Calculated properties

Crystal	Space group	Functional	Calculated Eg [eV]
Cs₂LiGaF₆	Fm3̄m, cubic	HSE06	8.42
Pb₂OF₂	P4₂/nmc, tetragonal	DD-r2SCANH with spin-orbit coupling	4.59